| Compound | Symmetry | System | Theory | Result |
|---|---|---|---|---|
| BaIn$_{2}$Te$_{4}$ | No. 97 | (100) surface plane, 4.2 Å film | HSE06 | mean distance to the closest neighbouring atom 2.916 Å; film thickness measured between the outermost atomic centers 2.908 Å; minimum distance between any two atoms 2.807 Å |
| IrRhZnSi | No. 216 | (110) surface plane, 10.4 Å film | r²SCAN | mean distance to the closest neighbouring atom 2.493 Å; film thickness measured between the outermost atomic centers 9.245 Å; minimum distance between any two atoms 2.401 Å |
| Ag$_{2}$Zn$_{3}$Ga$_{2}$ | No. 12 | (100) surface plane, 17.3 Å film | r²SCAN | mean distance to the closest neighbouring atom 2.673 Å; film thickness measured between the outermost atomic centers 15.91 Å; minimum distance between any two atoms 2.550 Å |
| orthorhombic perovskite scandium orthoaluminate | - | (100) surface plane, 7.8 Å film | HSE06 | mean distance to the closest neighbouring atom 1.880 Å; film thickness measured between the outermost atomic centers 6.891 Å; minimum distance between any two atoms 1.800 Å |
| V$_{2}$Rh$_{3}$ | No. 71 | (001) surface plane, 6.9 Å film | r²SCAN | mean distance to the closest neighbouring atom 2.554 Å; film thickness measured between the outermost atomic centers 5.224 Å; minimum distance between any two atoms 2.539 Å |
| TaRuRhGa | No. 119 | (100) surface plane, 10.3 Å film | r²SCAN | mean distance to the closest neighbouring atom 2.626 Å; film thickness measured between the outermost atomic centers 8.618 Å; minimum distance between any two atoms 2.577 Å |
| Y$_{2}$AuP$_{2}$O | No. 12 | (110) surface plane, 11.5 Å film | r²SCAN | mean distance to the closest neighbouring atom 2.266 Å; film thickness measured between the outermost atomic centers 10.38 Å; minimum distance between any two atoms 2.082 Å |
| MnPt$_{3}$ | No. 194 | (0001) surface plane, 6.7 Å film | r²SCAN | mean distance to the closest neighbouring atom 2.735 Å; film thickness measured between the outermost atomic centers 4.661 Å; minimum distance between any two atoms 2.714 Å |
| Ir$_{2}$MnTe$_{6}$ | No. 12 | (010) surface plane, 5.9 Å film | r²SCAN | mean distance to the closest neighbouring atom 2.574 Å; film thickness measured between the outermost atomic centers 4.198 Å; minimum distance between any two atoms 2.492 Å |
| SnGeBi$_{4}$Te$_{8}$ | No. 8 | 2D sheet, 2 layers | r2SCAN+D3(BJ) | mean distance to the closest neighbouring atom 3.019 Å; height difference Δz between the highest and lowest atoms 25.77 Å; average layer-to-layer distance 14.38 Å |
| Sc$_{3}$Au$_{2}$CuZn$_{3}$ | No. 189 | (10-10) surface plane, 12.2 Å film | r²SCAN | mean distance to the closest neighbouring atom 2.624 Å; film thickness measured between the outermost atomic centers 10.52 Å; minimum distance between any two atoms 2.490 Å |
| CaYAuSn | F-43m | (110) surface, 7.8 Å film | r²SCAN | mean distance to the closest neighbouring atom 3.064 Å; film thickness measured between the outermost atomic centers 5.673 Å; minimum distance between any two atoms 2.897 Å |